Computed values

* YbO₂H₂Cl (space group Pnma): r2SCAN+rVV10 valence-band effective DOS at room temperature 1.2e+20 per cm³, VB1–VB2 splitting in the spin channel of the VBM 0.00 eV
* IrAgNaF₆ (space group P3̄1c): r2SCAN valence-band effective DOS at room temperature 6e+19 per cm³, VB1–VB2 splitting in the spin channel of the VBM 0.14 eV, magnitude of the VBM offset between spin channels 0.18 eV
* NpY₃Cs₃Se₈ (space group R3̄m): r2SCAN+rVV10 valence-band effective DOS at room temperature 3.3e+19 per cm³, VB1–VB2 splitting in the spin channel of the VBM 0.05 eV, magnitude of the VBM offset between spin channels 0.19 eV
* Ru₂AuO₃F₆ (space group Cm): r2SCAN valence-band effective DOS at room temperature 1e+20 per cm³, VB1–VB2 splitting in the spin channel of the VBM 0.30 eV, magnitude of the VBM offset between spin channels 0.11 eV